First-principles data

At the DFT (PBE) level, Ba3GeO5 [I4/mcm] shows an E_form of -2.5 eV atom⁻¹.
At the hybrid DFT (HSE06) level, InGaSe2 [R3m] shows a theoretical max. energy gap near EF of 1.116 eV and a theoretical electronic gap between occupied and empty levels of 1.116 eV.